Calculated properties

tetragonal ordered Cd0.4Zn0.6Se (space group I-4m2); r2SCAN; formation energy: -0.8 eV per atom
CdZn4SeTe4 (space group Imm2); PBEsol; formation energy: -0.4 eV per atom
hexagonal Br2 I1 K1 (space group P63/mmc); WC; formation energy: -1.1 eV per atom
Na2SrSnI6 (space group R3); r2SCAN+D3(BJ) (remark: doubtful: it includes the strain energy of another functional's geometry); formation energy: -1.5 eV per atom
orthorhombic Hf1 Si6 Ta2 (space group C222); PBEsol; formation energy: -0.6 eV per atom
RbTaSCl4 (space group C2); rVV10; formation energy: -1.7 eV per atom
monoclinic ordered Cs0.5Rb0.5Ga0.5In0.5O2 (space group P2/m); SevenNet-0 (machine-learned potential); formation energy: -1.5 eV per atom
SnSi7C8 (space group F-43m); vdW-DF2; formation energy: -0.1 eV per atom
cubic Au2 Cd1 Ce1 (space group Fm-3m); LDA (remark: doubtful: it includes the strain energy of another functional's geometry); formation energy: -0.5 eV per atom
trigonal Al1 In2 N1 Sb2 (space group P3m1); MS0; formation energy: 0.0 eV per atom
monoclinic Br1 Hf1 I1 Se2 (space group C2); vdW-DF-cx (remark: doubtful: it includes the strain energy of another functional's geometry); formation energy: -1.2 eV per atom
TaNb5Mo4Rh2 (space group I4/mmm); PBEsol; formation energy: -0.2 eV per atom
rhombohedral Mg1 Sn2 (space group R32); HSE06 (remark: doubtful: it includes the strain energy of another functional's geometry); formation energy: 0.0 eV per atom
rhombohedral Be1 Cd1 Mg2 S4 (space group R3m); PBEsol; formation energy: -1.1 eV per atom
tetragonal Co1 Rh4 (space group I4/m); HSE06; formation energy: -0.1 eV per atom
Sc3AlO (space group P63/mmc); LDA; formation energy: -1.6 eV per atom
tetragonal Ge1 La1 Na1 O4 (space group P4/nmm); vdW-DF-cx (remark: doubtful: it includes the strain energy of another functional's geometry); formation energy: -2.5 eV per atom
monoclinic Cd2 Pb1 Se2 Te2 Zn1 (space group Cm); r2SCAN; formation energy: -0.6 eV per atom
cubic Bi2 Na1 (space group Fd-3m); MS2 (remark: doubtful: it includes the strain energy of another functional's geometry); formation energy: -0.1 eV per atom
monoclinic Al1 As1 Ga3 N3 (space group Cm); PET-OMAD-S (machine-learned potential); formation energy: -0.5 eV per atom
trigonal Nb1 Pt3 S8 (space group P-3m1); BEEF-vdW (remark: doubtful: it relaxed to a cell whose proportions differ from the given one's by over 8%); formation energy: -0.5 eV per atom
monoclinic Ag2 Cd1 Se3 Si1 Te1 (space group Cm); optB88-vdW (remark: doubtful: it includes the strain energy of another functional's geometry); formation energy: -0.3 eV per atom
CaZn2In (space group P4/mmm); LDA; formation energy: -0.2 eV per atom
CaCu2SiSe4 (space group I-42m); HSE06; formation energy: -0.8 eV per atom
tetragonal Te2 V3 (space group I4/mmm); rVV10; formation energy: -0.1 eV per atom
tetragonal Cu1 Ga1 Mo4 (space group I422); LDA (remark: doubtful: it includes the strain energy of another functional's geometry); formation energy: 0.2 eV per atom
orthorhombic Al1 Cu1 Sc2 (space group Amm2); BLYP (remark: doubtful: it includes the strain energy of another functional's geometry); formation energy: -0.4 eV per atom
rhombohedral ordered Hg0.2Mg0.8S0.2Se0.8 (space group R3m); LDA (remark: doubtful: it includes the strain energy of another functional's geometry); formation energy: -1.1 eV per atom
rhombohedral O3 Sc1 Y1 (space group R-3); SCAN (remark: doubtful: it includes the strain energy of another functional's geometry); formation energy: -3.9 eV per atom
Ag2HgSiO4 (space group Pmn21); PBEsol; formation energy: -1.1 eV per atom
orthorhombic Co1 Li3 O4 (space group Cmmm); LDA (remark: not the ground state); formation energy: -1.8 eV per atom
monoclinic B1 Ga3 P4 (space group Cm); GAM; formation energy: -0.1 eV per atom